ZnHg2Se2S (Cmc21, no. 36) by r2SCAN+rVV10 => incompressibility 61 GPa